{"formula": "ordered Ta0.5Nb0.5C", "sg": "R-3m", "xc": "r2SCAN", "Re(ε) at 633 nm": -6.5, "ε″(633 nm)": 9.6}
{"formula": "C11H18N2Sn", "sg": "P-1", "xc": "r2SCAN+rVV10", "bulk modulus K [GPa]": 12}
{"formula": "Ag4Au4Sb", "sg": "I4/mmm", "xc": "r2SCAN", "N(EF) [per eV per atom]": 0.29}
{"formula": "Pm3Sm5N8 (promethium samarium nitride)", "sg": "R-3m", "xc": "r2SCAN shifted to the HSE06 gap", "RI (long-wavelength limit)": 3.64, "ion-clamped dielectric constant": 13.2, "optical constant n at 589 nm": 2.73, "Δn(λ → ∞)": 0.001, "optical anisotropy Δn (589 nm)": 0.003, "photon energy hν at the 1 per micron onset of direct absorption [eV]": 0.74}